Calculated properties

[revPBE] In2Ga4P3As3 [Cm, No. 8] (remark: doubtful: it includes the strain energy of another functional's geometry): energy of mixing from In2PAs and Ga2PAs in the Cm structure = 13.13 meV/atom